Simulation summary

r2SCAN gives interstitial O in amorphous In-Ga-Zn oxide (In:Ga:Zn = 3:1:1) (at a site where it rests at charge 0 as a peroxide ion, with O bonded to In at 2.11 Å, In at 2.11 Å, and O bonded to Zn at 2.06 Å, In at 2.15 Å, Fermi level at the conduction band minimum, against ½O2) (remark: a learned potential made the glass; not checked against measurements, and a related check on crystals missed; a single hole may be bound too weakly; one site in one model; a lower form of another sort isn't counted) a defect formation energy E^f[X^q] for q = -1 of 0.19 eV.

r2SCAN-D4//ωB97X-D3(BJ) gives gaseous GeH(GeH3) (name: (germyl)hydridogermanium) (remark: this method's mean absolute error is over its lab check's limit) a vertical ionisation energy (VIE) of 8.67 eV.

r2SCAN gives the Σ19 (331)[1-10] symmetric tilt grain boundary in rock-salt TiN (remark: not checked against measurements) a GBE of 2.339 J m⁻² and an excess volume per unit area of 0.51 Å.

one-shot HSE06 on r2SCAN+rVV10 orbitals and geometries gives a free-standing (011) film of 5 cation layers cut from polar orthorhombic (Pmn21) HfO2 (indexed on a 3.4 × 5.1 × 3.8 Å cell, at +1.5% biaxial strain, bare) (remark: this method missed its lab check; the k-mesh can miss a band edge) a bulk-based ionization potential (IP) of the positive polar face of 8.39 eV and an ionization energy from the bulk VBM at the negative polar surface of 8.39 eV.

r2SCAN+rVV10 gives the reaction O-H* + AlMe2(OiPr) → O-AlMe(OiPr)* + CH4 (first ligand exchange) on a-InGaZnO4 (6.9 OH/nm²) (1.16 nm² cell) (remark: one patch of a glass that a learned potential made; the saddle covers only part of the step) a change in the slab's outward dipole per supercell on going from the initial surface to the saddle point of 0.32 e Å.

ωB97M-V//ωB97X-D3(BJ) predicts that the gas-phase dissociative electron attachment e⁻ + SiH2(nPr) → SiH(nPr)⁻ + H (remark: not checked against measurements) has a 0 K thermochemical threshold energy of 2.08 eV.

optB88-vdW//rev-vdW-DF2 gives Mo(110) with adsorbed CH3Cl (remark: the same calculation in rev-vdW-DF2 missed its lab check) an energy of adsorption (negative = exothermic) of -0.71 eV and a formation energy w.r.t. CH4(g) + HCl(g) + H2(g) of 0.12 eV.

r2SCAN+rVV10 gives TiO2 in the rutile structure with Mg on 1 of the Ti sites and 1 O site left vacant in 8 formula units (lowest arrangement found, (001) film at +2% biaxial strain, space group Cm, the ideal rutile cell's axes a ≤ b) (remark: not checked against measurements; functionals disagree on whether it's polar; undoped rutile TiO2 comes out much too soft; includes local shifts around the defects) an average polar displacement of Ti along a of 0.009 Å, a b component of the average Ti polar displacement of 0.009 Å and an average polar displacement of Ti along c of 0.080 Å.

r2SCAN+rVV10 gives the reaction Si-CH3 + HBr → Si-Br + CH4 of one molecule with one Si-CH3 bond in organosilicate glass (SiCOH) with two methyl groups to three Si (modelled as Si27C18O45H54) (mean over 3 typical bonds) (remark: this method missed its lab check on reaction energies; the glass is a bond-switching model) a reaction energy (relative to the gas-phase molecule and pristine glass, by-product in the gas phase, negative if exothermic) of -0.98 eV.

HSE06 on r2SCAN+rVV10 geometries predicts that polar orthorhombic ZrO2 (space group 29) with cation-site Sb at 12.5% and compensating O vacancies on 3.12% of the O sublattice (stress-free, one quasi-random Zr28Sb4O62 cell, uniform polarization reversal through the tetragonal structure) has a theoretical VBM–CBM gap (at the transition state) of 3.30 eV.

r2SCAN ΔSCF on HSE06 geometries gives a C atom (bonded to 4 Si at 1.86 to 1.90 Å; 0.7 Å into the 4H-SiC from the interface at the C face (000-1) of 4H-SiC) in a stack of SiO2/4H-SiC (polar faces) (remark: atoms' shifts narrowly missed their lab check; one small model of the interface) a ΔBE(C 1s) vs. the 4H-SiC interior mean of 0.20 eV.

r2SCAN+rVV10 predicts that the reaction O-Ru(EtCp)* + N2H4 → O-Ru(NHNH2)* + EtCpH (co-reactant's ligand exchange; following O-H* + Ru(EtCp)(dmpd) → O-Ru(EtCp)* + Hdmpd; the grafted Ru is bonded to one O and one OH of the surface; dmpd = 2,4-dimethylpentadienyl) on OH-terminated α-cristobalite SiO2(101), 4.9 single SiOH/nm² (1.63 nm² cell) (remark: the reference surface relaxed to a lower form) has a length of the newly formed Ru-N bond in the product of 2.02 Å and a length of the newly formed H-O bond in the product of 0.98 Å.